Computed values

Q: What does DFT-LDA give for a sheet of Zr2SSe3 (on the lattice of Mo2SSe3) (remark: doubtful)?
A: The density of states within about 0.2 eV of the Fermi energy is 0.438 states/eV per atom.

Q: What does PET-MAD-S 1.6 (machine-learned potential) give for Al8 Cu3 Ru1 (C222, orthorhombic) (+2% biaxial strain in the (010) plane)?
A: The E_strain is 5.952 meV per atom and the average in-plane stress (tensile positive) is 3.180 GPa.

Task: estimate the rSCAN result for a 2D slab of Bi1 In1 Se1 Te2.
Answer: orientationally averaged effective hole mass (harmonic average) 0.259 mₑ

Task: estimate the GGA-PBEsol result for Ag1 Cu1 Ni4 Sn2 (R-3m, rhombohedral).
Answer: density of states within about 0.2 eV of the Fermi energy 0.525 states/eV per atom